Computed values

Fe7Ge (C2/m), (131) surface | r²SCAN+rVV10 | surface energy γ 2.68 J m-2
Na₂O₇Se₂ (110) surface (C2/c) | r²SCAN | surface energy γ 0.25 J m-2
ZnAl₂S₄ (zinc thioaluminate) (I4̄), (211)-oriented surface | r²SCAN | surface energy γ 0.75 J m-2
AuCs₃Pb₂Sn₂ (210) surface (Pmmn) | r²SCAN+rVV10 (remark: perhaps lowered by a distortion) | surface energy γ 0.30 J m-2
Y₂Zr₂O₇ (yttrium zirconate) (Amm2), (010)-oriented surface | r²SCAN | surface energy γ 0.93 J m-2
Fe₄GaNiPt₂ (101) surface (I4/mmm) | r²SCAN | surface energy γ 1.88 J m-2
B₃CoFe₄ (001) surface (I4/mcm), another termination | PBEsol | surface energy γ 3.18 J m-2
Fe₃Ge₄La₂Rh (103) surface (P4̄m2) | r²SCAN | surface energy γ 1.09 J m-2
LaMoO₃ (100) surface (Pnma) | r²SCAN+U | surface energy γ 1.48 J m-2
K₈O₉Pb₂ (111̄) surface (P1) | r²SCAN | surface energy γ 0.37 J m-2
F₁₃InZr₃ (202̄1) surface (P3̄m1) | r²SCAN+rVV10 | surface energy γ 0.39 J m-2
CoFe₄Rh₃ (211) surface (Im3̄m) | r²SCAN | surface energy γ 2.38 J m-2
Cu₃GaTe₄ (101) surface (I4̄2m) | r²SCAN+rVV10 | surface energy γ 0.59 J m-2
Co₄Ge₂MnTi (103) surface (I4₁/amd) | r²SCAN | surface energy γ 2.31 J m-2
Fe₄MnNb₂Zr (213̄1) surface (R3m) | r²SCAN | surface energy γ 2.52 J m-2
Ba₃Se₅Si (101̄0) surface (P6₃mc) | r²SCAN | surface energy γ 0.50 J m-2
Fe2As (Amm2), (131) surface | r²SCAN | surface energy γ 0.75 J m-2
HgNiO₃ (123̄2) surface (R3̄c) | r²SCAN (remark: perhaps lowered by a distortion) | surface energy γ 0.84 J m-2
GeO2 (P21/c), (30-1) surface | r²SCAN | surface energy γ 1.46 J m-2
As₂BaCa₂O₈ (011̄5) surface (R3̄) | r²SCAN | surface energy γ 0.63 J m-2
LuRu₄Sn₂Ta (0001) surface (R3̄m) | r²SCAN | surface energy γ 2.13 J m-2
AlHfMn₂ (110) surface (Fm3̄m) | r²SCAN | surface energy γ 1.70 J m-2
Co₃Se₄ (tricobalt tetraselenide) (P3̄1m), (112̄2)-oriented surface | r²SCAN | surface energy γ 0.67 J m-2
FeNiY₃ (203̄) surface (C2/m), spin polarization neglected | LDA | surface energy γ 1.01 J m-2